{"compound": "N₂H₄(a) → 2 NH₂(a) over Rh(111)", "method": "optB88-vdW//rev-vdW-DF2", "remark": "not checked against measurements", "ΔE of reaction with adsorbates at infinite separation [eV]": -1.33}
{"compound": "loss of one F atom from adsorbed Al(CH₃)F to the Al/Ir-terminated IrAl(110) surface, leaving Al(CH₃)* and F*", "method": "r2SCAN+rVV10//rev-vdW-DF2", "remark": "this method puts whole depositions too far uphill", "ΔE of reaction with adsorbates at infinite separation [eV]": 0.92}
{"compound": "m-hafnium oxide", "system": "pair made of H at an interstitial site and H at an interstitial site (Hᵢ–Hᵢ), charge +1, spin 1/2, about C1 symmetry, nucleus: Hf with 7 O at 2.10 to 2.23 Å and 1 H at 2.37 Å, with the most spin", "method": "DD-PBE0 on HSE06 geometries", "remark": "this charge is never the stable one", "spin-up minus spin-down electron count in the atom's Voronoi cell [electrons]": 0.296}
{"compound": "Mo", "space_group": "Im-3m", "system": "step along [0-11] (that of faces tilted towards (100)) on the (211) surface, unreconstructed, one layer high, from the vicinal (12 5 5) surface with terraces 15.3 Å wide, for the Mo atom with 10 neighbours within 3.25 Å", "method": "PBEsol", "z − z_bulk (z along the outward normal of the vicinal surface) [angstrom]": -0.11, "average relative bond-length change Δd/d_bulk [%]": -1.4, "occupied d-band center relative to the Fermi level [eV]": -2.15}
{"compound": "amorphous Ga-Zn oxide (Ga:Zn = 1:5)", "system": "Zn atom (neighbours O at 1.95, 2.00, 2.05 and 2.07 Å; nearest metal Zn at 2.74 Å; 3.98 Å from the defect) at an O vacancy (charge +1; the missing O was bonded to 4 Zn; nearest metals Zn at 1.8 Å, Zn at 2.1 Å, Zn at 2.3 Å, Zn at 2.5 Å and Zn at 3.4 Å)", "method": "r2SCAN", "remark": "not checked against measurements; a learned potential made the glass; the isotropic part lacks core polarization; this form is never the stable one in HSE06", "isotropic part of the ⁶⁷Zn hyperfine interaction [MHz]": 12.7, "smallest-magnitude ⁶⁷Zn A-tensor principal component [MHz]": 12.1, "intermediate-magnitude principal value of the ⁶⁷Zn hyperfine tensor [MHz]": 12.4, "largest-magnitude ⁶⁷Zn A-tensor principal component [MHz]": 13.6}
{"compound": "α-quartz silica", "space_group": "#154", "system": "pair made of Sn on the Si site and a missing O atom (Sn_Si–v_O), net spin moment: 1 μB for charge +1, 0 μB for charge 0", "method": "r2SCAN", "remark": "one charge is never the lowest (negative U); such values missed their lab check", "Franck–Condon relaxation energy in charge state 0 after a vertical transition from charge state +1 [eV]": 2.26}
{"compound": "Si₂N₂O (disilicon dinitride oxide)", "system": "primary knock-on oxygen atom, sinoite structure, c < b < a, PKA bonded to 2 Si, 200-atom supercell, 0 K, recoil along [-0.25 0.08 -1], 75° from the direction to a bonded neighbor, impact parameter 0.5 Å with the Si atom 4.8 Å ahead", "method": "r2SCAN molecular dynamics", "remark": "not checked against measurements", "total formation energy of the relaxed defects left by a recoil of 10.9 eV [eV]": 7.25, "total formation energy of the relaxed defects left by a recoil of 11.9 eV [eV]": 7.30}
{"compound": "amorphous InGaZnO_x (In/Ga/Zn molar ratio 3/1/1)", "system": "O atom (neighbours Ga at 1.88 Å (which has 5 O), Ga at 2.06 Å (5 O), Zn at 2.16 Å (5 O), In at 2.16 Å (5 O); 3.84 Å from the defect) at interstitial H (charge -1; as H on metal; nearest metals In at 1.8 Å, In at 2.2 Å, Ga at 2.9 Å, In at 3.0 Å and Zn at 3.7 Å)", "method": "r2SCAN", "remark": "such values missed their lab check; a learned potential made the glass; usually not the lowest form at this charge; includes a lasting rearrangement of the glass", "C_Q(¹⁷O) [MHz]": 2.62, "quadrupolar asymmetry parameter ηQ": 0.82}
{"compound": "wz-ZnO with a cation-site Mg concentration of 33.3%", "system": "zero external stress, random alloy modelled by one Zn₃₂Mg₁₆O₄₈ SQS, no domain walls", "method": "HSE06", "remark": "not checked against measurements", "stiffness coefficient C11 [GPa]": 209, "stiffness coefficient C12 [GPa]": 114, "stiffness coefficient C13 [GPa]": 100, "stiffness coefficient C33 [GPa]": 198, "stiffness coefficient C44 [GPa]": 47}
{"compound": "otherwise H-terminated Ge(110)", "system": "reaction GeH3CH3(g) → GeH2CH3* + H* (dissociative adsorption) at two bonded surface atoms (bare Ge and bare Ge), in-plane supercell area 1.36 nm²", "method": "r2SCAN+rVV10", "d(Ge–Ge) at the TS (bond formed) [angstrom]": 2.95, "d(H–Ge) at the TS (bond formed) [angstrom]": 1.63, "transition-state interatomic distance of the Ge–H bond broken in the reaction [angstrom]": 1.93, "lower bound on the size of the imaginary frequency along the reaction coordinate at the TS [cm^-1]": 278}
{"compound": "reaction RuF5(g) + 5/2 chd(g) → Ru(s) + 5/2 C6H6(g) + 5 HF(g)", "system": "chd: 1,3-cyclohexadiene", "method": "RPBE//rev-vdW-DF2", "remark": "this method missed its lab check, putting depositions too far uphill", "reaction energy (electronic) [eV]": -4.81, "ΔG_rxn (200 °C, each gas at 1 bar) [eV]": -7.32, "ΔG_rxn (300 °C, each gas at 1 bar) [eV]": -7.81, "ΔG_rxn (400 °C, each gas at 1 bar) [eV]": -8.30}
{"compound": "amorphous WO₃ with 4.1 OH/nm² (model of the native oxide on W)", "system": "reaction [C4H9O3P]H* + Ru(EtCp)2 → [C4H9O3P]Ru(EtCp)* + EtCpH (Ru(EtCp)2 = bis(ethylcyclopentadienyl)ruthenium) at a full inhibitor layer of butylphosphonic acid (bound by BuPO3H2 + OH* → PC4H10O3* + H2O; 1.4 per nm²), less one molecule per cell,, in-plane cell area 1.46 nm²", "method": "r2SCAN+rVV10", "remark": "not checked against measurements; one patch of a glass that a learned potential made", "ETS relative to the separated reactants [eV]": 1.02, "energy barrier with respect to the adsorbed state [eV]": 2.39, "reaction energy before product desorption, relative to the separated reactants [eV]": -0.16, "energy of the separated products relative to the separated reactants [eV]": 1.90}
{"compound": "loss of one I atom from adsorbed AlI₃ to the Al/Rh-terminated RhAl(110) surface, leaving AlI₂* and I*", "method": "harmonic transition-state theory on optB88-vdW//rev-vdW-DF2", "remark": "the same calculation in rev-vdW-DF2 missed its lab check on barriers; it probably has a faster way to split; no saddle, as the path falls straight to the products", "base-10 logarithm of the forward reaction rate constant in s⁻¹ at 200 °C": 12.9, "base-10 logarithm of the forward reaction rate constant in s⁻¹ at 300 °C": 12.8, "base-10 logarithm of the forward reaction rate constant in s⁻¹ at 400 °C": 12.6, "reactive sticking coefficient at 300 °C (log10)": 0.0}
{"compound": "AlN(10-10) fully covered with Al–NH₂ and N–H groups (one adsorbate per top-layer Al or N)", "system": "band of the bend of NH bonded to three Al (the 2nd highest in wavenumber of 4 such; one mode per cell) at the reacting site after the step N-H* + SiMe3(NMe2) → N-SiMe3* + HNMe2, 0.9 nm² per periodic cell", "method": "r2SCAN+rVV10", "remark": "the product may have lower forms", "ν̃_harm [cm^-1]": 971, "ν̃_harm with H replaced by ²H [cm^-1]": 763}
{"compound": "dissociation of adsorbed CH₃CHCH₃ into CH₃CCH₃* and H* on Si-terminated NiSi₂(111)", "method": "rev-vdW-DF2", "remark": "this method missed its lab check", "ETS − EIS, with the adsorbed reactant as initial state [eV]": 1.78}
{"compound": "amorphous phase of InGaZnO₄ (3 K/ps quench)", "system": "O atom (bonded to 2 Ga and 1 Zn; 2.79 Å from the defect) at an O vacancy holding two H (charge 0; as two H on metals; the missing O was bonded to 1 In, 1 Ga and 2 Zn; nearest metals Ga at 1.9 Å, Zn at 2.2 Å, In at 2.4 Å, Zn at 2.5 Å and Ga at 3.5 Å)", "method": "HSE06 on r2SCAN geometries", "remark": "such values missed their lab check; a learned potential made the glass", "C_Q(¹⁷O) [MHz]": 4.89}